Computed values

| Formula | Space group | System | Functional | Remark | Result |
|---|---|---|---|---|---|
| amorphous SiO2 with 4.1 OH per nm² | - | band of the N-C stretch of CH3 bonded to N (mixed with the N-C stretch of CH2 bonded to C and N; the higher in wavenumber of 2 such; one mode per cell) at the reacting site before the step (O)2Hf(NEtMe)2* + H2O → (O)2Hf(NEtMe)(OH)* + HNEtMe (earlier: Hf(NEtMe)4 binds at O-H and loses NEtMe as HNEtMe, then the grafted group loses NEtMe as HNEtMe to another O-H), 1.5 nm² cell | DFT-PBEsol | not checked against measurements; one small patch, and a learned potential made the glass; rough, from few k-points | IR intensity per cell summed over both in-plane directions 28 km/mol |
| the aqueous equilibrium [Zr(C2O4)2(H2O)4] ⇌ [Zr(C2O4)2(OH)(H2O)3]⁻ + H⁺ | - | ligand, in any protonation state: oxalate | PBE0-D3(BJ)/SMD//B3LYP-D4 with no outer waters and a literature proton hydration energy | the same calculation in ωB97M-V/SMD missed its lab check; the method's mean absolute error on like measurements is 4.1 log units | ionisation constant pKa at 25 °C 2.3 |
| the reaction Co(tmeda)* → Co* + tmeda* on Co/Si-terminated CoSi2(110) | - | tmeda: tetramethylethylenediamine | optB88-vdW//rev-vdW-DF2 | the same calculation in rev-vdW-DF2 missed its lab check; the saddle is mainly another motion than the bond's breaking | activation barrier relative to the adsorbed reactant 0.49 eV |
| a free-standing (111) film of 5 cation layers cut from polar orthorhombic (Pca21) Hf0.5Zr0.5O2 | - | polar axis c, Hf and Zr in alternate planes, with 4 HF taken up on each face per 45 Å² cell | PBEsol on r2SCAN+rVV10 geometries | not checked against measurements; some molecules are loosely bound and turn easily; sensitive to the arrangement of H | electron potential energy in vacuum outside the positive polar surface minus that outside the negative one -2.30 eV |
| Ni3Si | Pm-3m | Ir migration by the interstitial mechanism | DFT-r2SCAN | - | Bader charge on Ir at the saddle point -1.42 e; magnetic moment of Ir at the transition state 0 μ_B; transition-state relaxation volume 28.0 Å³; shortest Ir-Ni interatomic distance at the saddle point 2.21 angstrom; shortest Ir-Si interatomic distance at the saddle point 2.24 angstrom |
| bare MgO(100) | - | surface Mg atom (bonded to 5 O, and to Al of the adsorbate; 0.1 Å below the adsorbate-free surface's top heavy atom; one of 2 alike) beside the adsorbed product of the step AlMe3 → AlMe2* + Me*, coverage 0.71 per nm² | r2SCAN ΔSCF on r2SCAN+rVV10 geometries | its lab check passed, but had no case like this; the product may have lower forms | Mg 2p3/2 binding energy shift relative to the substrate peak 0.45 eV; initial-state Mg 2p3/2 chemical shift referenced to the substrate signal 0.43 eV; final-state (screening) contribution to the Mg 2p3/2 binding energy shift from the substrate line 0.02 eV |
| bromine-doped 2H-MoTe$_2$ (P63/mmc) at a doping level of 2.6×10²⁰ atoms/cm³ (1% Te-site substitution) | - | bulk layered crystal, periodic array of neutral dopants, at the undoped r2SCAN+rVV10 lattice, site symmetry m | r2SCAN+rVV10 | not checked against measurements; another form is close in energy, and other methods may prefer it | mean radius R$_1$ of the first coordination shell of Br 2.657 angstrom; minimum nearest-neighbour distance of Br 2.627 angstrom; max. Br NN distance 2.672 angstrom; Br off-center displacement 0.16 angstrom; total moment μ$_{tot}$ per dopant 1 μ_B; mean undoped-host bond length at the substitution site 2.722 angstrom |
| amorphous In-Ga-Zn oxide (In:Ga:Zn = 1:3:6) | - | Zn atom (bonded to 5 O; 2.51 Å from the defect) at two interstitial H from a split H2 (charge 0; as one H on metal and a hydroxyl; the metals nearest to either H are Zn at 1.7 Å, Zn at 1.8 Å, Ga at 2.3 Å, Zn at 2.5 Å and In at 2.7 Å) | LAK on r2SCAN geometries | such values missed their lab check; a learned potential made the glass; the sign means little, as η is near 1 | electric quadrupole interaction constant C_Q(⁶⁷Zn) -8.9 MHz |